DFT results

Calculations on a surface Ru atom (bonded to 9 Ru, and to 2 C and Mo of the adsorbate; 0.2 Å above the adsorbate-free surface's top heavy atom; one of 2 alike) beside intact adsorbed Mo(C6H6)2 on pristine ruthenium (0001) substrate (coverage = 0.99/nm2) with RPBE ΔSCF on r2SCAN+rVV10 geometries (remark: its lab check passed, but had no case like this; partly dissociated, with a bond stretched by over 18%; at best metastable, as a reacted form is lower) yield an E_B(Ru 3d5/2) (E_F = 0, calibrated to one experimental line) of 279.87 eV and a ΔBE(Ru 3d5/2) vs. the substrate peak of -0.13 eV.

With PBEsol ΔSCF on r2SCAN+rVV10 geometries, we obtain for a surface Ru atom (bonded to H, 6 Al and 4 Ru; level with the adsorbate-free surface's top heavy atom; one of 4 alike) beside reacted Si2H6 (split into 2 × SiH (on Ru) and 4 × H (on Ru)) on clean RuAl(110) (coverage = 1.00/nm2) (remark: its lab check passed, but had no case like this; its calibration, in a metal, may not carry over; other products may be lower) an E_B(Ru 3d5/2) (E_F = 0, calibrated to one experimental line) of 278.64 eV.